Computed values

Formula  Symmetry  Method  Thermal pressure coefficient at 300 K (r2SCAN) [MPa/K]
Ag2Te  P212121  r2SCAN+rVV10  3.38
KLu2AuO4  P-3m1  r2SCAN+rVV10  2.63